r²SCAN predicts that a near-interface Si dangling bond backed by three N, Si3N4 on the polar faces of GaN (1.0 Å into the amorphous Si3N4 from interface 2, the N face, (000-1), of GaN against Si3N4, total charge 0, reaction: Si• + H2S → Si-SH + H) (remark: one path at one site in one model; the bonds that change differ from those named; the end was held apart, and is no minimum; the path dips below its end; not checked against measurements) has an energy of the final state with respect to the neutral dangling bond plus free H2S of 1.36 eV.